## Te2Se [R3m], -1% biaxial strain in the (0001) plane
r2SCAN+D3(BJ) results
unit cell dimension a: 4.023 Å
lattice constant c: 19.55 Å
mass density: 6.075 g/cm3
nearest-neighbor distance averaged over all atoms: 2.887 Å
shortest bond length from Te to its first coordination sphere: 2.834 Å
longest Te–X distance (X = first-shell neighbor): 2.995 Å

## ordered InP₀.₈Sb₀.₂ [I4̄]
DFT (r2SCAN) results
unit cell dimension a: 9.530 Å
lattice constant c: 6.036 Å
mass density: 4.967 g/cm3
nearest-neighbor distance averaged over all atoms: 2.585 Å

## CuAuZnGeSe₄ [I4̄]
DFT (r2SCAN) results
unit cell dimension a: 5.693 Å
lattice constant c: 11.42 Å
mass density: 6.412 g/cm3
nearest-neighbor distance averaged over all atoms: 2.444 Å

## CoNiTe₄ [P2/m]
r2SCAN+rVV10 results
unit cell dimension a: 5.417 Å
unit-cell parameter b: 3.809 Å
lattice constant c: 6.609 Å
mass density: 7.648 g/cm3
nearest-neighbor distance averaged over all atoms: 2.535 Å
average distance between Co and its 6 nearest neighbours: 2.538 Å

## CoNi₂Ga [P4/mmm]
DFT (r2SCAN) results
unit cell dimension a: 3.606 Å
lattice constant c: 3.483 Å
mass density: 9.019 g/cm3
nearest-neighbor distance averaged over all atoms: 2.507 Å
average distance between Co and its 12 nearest neighbours: 2.521 Å

## PdNiAuIn [Pmmm], -1% (001) biaxial strain
DFT (r2SCAN) results
unit cell dimension a: 3.747 Å
unit-cell parameter b: 3.969 Å
lattice constant c: 4.146 Å
mass density: 12.84 g/cm3
nearest-neighbor distance averaged over all atoms: 2.729 Å
shortest bond length from Au to its first coordination sphere: 2.729 Å

## FeIr₃ [P4/mmm], +3.6% (110) biaxial strain
DFT (PBEsol) results
unit cell dimension a: 3.807 Å
lattice constant c: 3.898 Å
mass density: 18.62 g/cm3
nearest-neighbor distance averaged over all atoms: 2.621 Å
shortest bond length from Fe to its first coordination sphere: 2.621 Å
longest Fe–X distance (X = first-shell neighbor): 2.761 Å
lab value: unstrained FeIr3 (chengdeite, Pm-3m): density 19.3 g/cm³ (X-ray density)

## Hf2PdSi2 [Immm], at 1.5 GPa
DFT (r2SCAN) results
unit cell dimension a: 3.781 Å
unit-cell parameter b: 5.355 Å
lattice constant c: 8.066 Å
mass density: 10.56 g/cm3
nearest-neighbor distance averaged over all atoms: 2.526 Å
shortest bond length from Si to its first coordination sphere: 2.341 Å